DFT results

When CsH$_{2}$O$_{3}$PTe [Cm] is calculated with MACE-MPA-0 (machine-learned potential), the lowest optical phonon at the zone centre (negative if imaginary) is 50.09 cm⁻¹.

When MgO$_{2}$Pb [P4/nmm] is calculated with PBEsol, the hole mass (harmonic mean over directions) is 1.026 m_e.

We ran PBE on a sheet of Bi$_{4}$S$_{3}$Te$_{3}$ (uniaxial ΔL/L$_{0}$ = +2% along the in-plane direction orthogonal to a shortest lattice vector) and found that its calculated smallest direct gap is 1.179 eV.

We ran PBE on GaN$_{2}$Sc [R$\bar{3}$m] and found that its static dielectric constant is 52.9.

When titanium (Ti) [Im$\bar{3}$m] is calculated with PBE (remark: doubtful: the cell is unstable against strain in DFT), the elastic constant C11 is 92.72 GPa, the elastic constant C12 is 113.7 GPa and the elastic constant C44 is 41.21 GPa.

When Ge$_{2}$PbSi [P$\bar{4}$m2] (ε$_{biax}$ = -1% in the (001) plane) is calculated with PET-MAD-S 1.6 (machine-learned potential), the volume is 26.0 Å³ per atom.

When PbS$_{2}$Sn [P3m1] is calculated with LDA, the volume is 29.4 Å³ per atom.

When CsCl-type AgCd is calculated with PBEsol, the density of states within about 0.2 eV of the Fermi level is 0.250 states/eV per atom.

We ran LDA on Al$_{4}$AsP$_{3}$ [Amm2] (uniaxial strain ε = +1.2% along [010]) (remark: doubtful) and found that its electron effective mass is 0.30 electron masses.

We ran PW91 on SeSn$_{3}$Te$_{2}$ [P$\bar{3}$m1] (ε$_{biax}$ = -0.75% in the (0001) plane) and found that its calculated band gap is 0.00 eV.

We ran PET-MAD-S 1.6+D3(BJ) (machine-learned potential) on Li2ScBiS4 [C2/m] and found that its formation energy is -1.53 eV per atom.

When 1T-vanadium diselenide [P$\bar{3}$m1] is calculated with r²SCAN, the magnetic moment is 0.36 μB per atom.

We ran r²SCAN on CdO$_{4}$Zn$_{3}$ [Pm] (ε$_{biax}$ = -3% in the (001) plane) and found that its electron effective mass is 0.14 electron masses.

We ran r²SCAN on CsF$_{7}$Mn$_{2}$ [Cmmm] and found that its largest spin moment on one atom is 3.750 μB.

When HfNb$_{2}$Si$_{4}$Zr [Pmmm] (under 10 GPa) is calculated with PBEsol, the lattice constant a is 3.626 Å, the lattice constant b is 4.483 Å, the lattice constant c is 7.546 Å, the density is 7.687 g/cm³, the mean distance to the nearest neighbour is 2.613 Å and the mean distance from the Zr site to its 12 nearest neighbours is 2.814 Å.

We ran PBE on layered perovskite distrontium ruthenate (ε$_{biax}$ = +3% in the (100) plane) and found that its lattice constant c is 13.27 Å, its density is 5.621 g/cm³, its mean distance to the nearest neighbour is 2.163 Å, its shortest distance from O to its first shell of neighbours is 1.896 Å, its longest distance from O to its first shell of neighbours is 2.130 Å and its strain normal to the (100) plane is -2.266 %. In experiments on unstrained Sr2RuO4 (K2NiF4 type, I4/mmm), a = 3.87, c = 12.74 Å and the density is 5.911 g/cm³.

We ran PBEsol on P$_{2}$Ru$_{2}$Y [I4/mmm] (uniaxial strain ε = -2% along [001]) and found that its density of states within about 0.2 eV of the Fermi level is 0.363 states/eV per atom, its energy relative to the unstrained cell is 4.773 meV/atom and its uniaxial stress, positive in tension is -5.154 GPa.

When In2GaAlN4 [C2] is calculated with r²SCAN, the volume is 13.0 Å³ per atom.

When NdTe$_{2}$Tl [R$\bar{3}$m] is calculated with WC, the magnetic moment is 0.76 μB per atom.

When AlHg [P-6m2] is calculated with PBE, the volume is 21.5 Å³ per atom.

We ran PBE on Sc3V3N8 [P-6] and found that its volume is 14.7 Å³ per atom.

When a sheet of BiSbTe$_{3}$ (ε$_{biax}$ = +1.5% in plane) is calculated with WC, the ionization energy is 5.11 eV.

When Mg$_{3}$S$_{5}$TeZn$_{3}$ [P3m1] is calculated with PET-OMAD-S (machine-learned potential), the shear modulus (Hill average) is 20.57 GPa, the Young's modulus (Hill average) is 55.24 GPa, the elastic constant C11 is 89.42 GPa, the elastic constant C12 is 47.50 GPa, the elastic constant C13 is 38.13 GPa and the elastic constant C33 is 99.68 GPa.

We ran LDA+SOC on TiPtSSe3 [P3m1] and found that its calculated band gap is 0.00 eV.